First-principles data

Task: estimate the BEEF-vdW result for the (110) surface of TaRu2In in Fm-3m (6.7 Å film) (remark: doubtful).
Answer: average DOS within approximately ±0.2 eV of the Fermi level 0.866 states/eV per atom

Task: estimate the r2SCAN meta-GGA result for the (001) face of VRh2 in Pnma (15.3 Å thick film).
Answer: average DOS within approximately ±0.2 eV of the Fermi level 0.788 states/eV per atom

Task: estimate the HSE06 hybrid DFT result for the (110) face of La8PtAu2 in C2/m (5.0 Å thick film).
Answer: average DOS within approximately ±0.2 eV of the Fermi level 0.955 states/eV per atom

Q: What does r2SCAN meta-GGA give for the (010) face of CrPdAs in Pnma (3.8 Å thick film)?
A: The average DOS within approximately ±0.2 eV of the Fermi level is 0.549 states/eV per atom, the degree of spin polarisation around E_F is 19.98 % and the highest spin magnetic moment among all atomic sites is 3.674 Bohr magnetons.

Q: What does GGA-PBEsol give for the (101) face of TiNb2B2 in P4/mbm (11.5 Å thick film)?
A: The average DOS within approximately ±0.2 eV of the Fermi level is 0.694 states/eV per atom.

Q: What does DFT-LDA give for the (100) surface of WPt4Cu3 in I4/mmm (9.7 Å film)?
A: The average DOS within approximately ±0.2 eV of the Fermi level is 0.680 states/eV per atom.

Q: What does r2SCAN+SOC give for the (110) surface of Ge2SbTe4 in C2/m (7.8 Å film)?
A: The average DOS within approximately ±0.2 eV of the Fermi level is 0.491 states/eV per atom.

Q: What does rev-vdW-DF2 give for LaPd2Sn2 in C2/m?
A: The average DOS within approximately ±0.2 eV of the Fermi level is 0.545 states/eV per atom.

Q: What does GGA-PBEsol give for the (101) face of MnFe2F8 in I-42m (8.7 Å thick film) (remark: not the ground state)?
A: The average DOS within approximately ±0.2 eV of the Fermi level is 0.658 states/eV per atom, the degree of spin polarisation around E_F is -42.31 % and the highest spin magnetic moment among all atomic sites is 3.758 Bohr magnetons.

Task: estimate the r2SCAN meta-GGA result for the (100) face of Pd5Au7 in C2/m (19.3 Å thick film).
Answer: average DOS within approximately ±0.2 eV of the Fermi level 0.490 states/eV per atom

Task: estimate the HSEsol result for TiIrGe in P-6m2.
Answer: average DOS within approximately ±0.2 eV of the Fermi level 0.515 states/eV per atom and ⟨v_F⟩ 5.451 10⁵ m/s

Task: estimate the GGA-PBEsol result for the (11-20) face of Zr2PtPdGa2 in P-6m2 (4.5 Å thick film).
Answer: average DOS within approximately ±0.2 eV of the Fermi level 1.105 states/eV per atom

Q: What does DFT-LDA give for VSnSSe3 in Pm?
A: The average DOS within approximately ±0.2 eV of the Fermi level is 0.559 states/eV per atom, the degree of spin polarisation around E_F is 48.89 % and the highest spin magnetic moment among all atomic sites is 0.803 Bohr magnetons.

Task: estimate the r2SCAN+rVV10 result for the (10-10) face of Ti3Co2Ga3 in P-62m (17.1 Å thick film).
Answer: average DOS within approximately ±0.2 eV of the Fermi level 0.636 states/eV per atom

Q: What does PBEsol+SOC give for SmSF in P4/nmm?
A: The average DOS within approximately ±0.2 eV of the Fermi level is 2.671 states/eV per atom, the highest spin magnetic moment among all atomic sites is 5.074 Bohr magnetons and the maximum absolute site-resolved orbital moment m_orb is 2.251 Bohr magnetons.

Task: estimate the GGA-PBEsol result for the (110) face of Mg5Zn in P4/mmm (6.7 Å thick film).
Answer: average DOS within approximately ±0.2 eV of the Fermi level 0.492 states/eV per atom

Q: What does HSE12s give for the (101) face of Zr2Co2Cu in P4/mbm (12.2 Å thick film)?
A: The average DOS within approximately ±0.2 eV of the Fermi level is 0.529 states/eV per atom.

Task: estimate the rev-vdW-DF2 result for the (100) face of Rh5Ge2Si in Pbam (5.4 Å thick film).
Answer: average DOS within approximately ±0.2 eV of the Fermi level 0.928 states/eV per atom

Q: What does GGA-PBEsol give for a (110)-cut slab of Y3Au2Zn (thickness ≈ 13 Å, Ag substituted for the outermost Au)?
A: The average DOS within approximately ±0.2 eV of the Fermi level is 0.859 states/eV per atom.

Task: estimate the HISS result for Zr3PdZn2 in P4/mmm.
Answer: average DOS within approximately ±0.2 eV of the Fermi level 0.664 states/eV per atom

Task: estimate the r2SCAN meta-GGA result for the (10-10) surface of La3CoGa3Sn2 in P-62m (19.2 Å film).
Answer: average DOS within approximately ±0.2 eV of the Fermi level 0.524 states/eV per atom

Q: What does DFT-LDA give for the (11-20) surface of La4In3 in R-3 (14.6 Å film)?
A: The average DOS within approximately ±0.2 eV of the Fermi level is 0.968 states/eV per atom.

Task: estimate the mBEEF result for HfTi2N in Cmmm.
Answer: average DOS within approximately ±0.2 eV of the Fermi level 0.406 states/eV per atom and ⟨v_F⟩ 3.761 10⁵ m/s

Task: estimate the GGA-PBEsol result for the (11-20) surface of Sc3Zn2Ga in P-3m1 (9.3 Å film).
Answer: average DOS within approximately ±0.2 eV of the Fermi level 1.067 states/eV per atom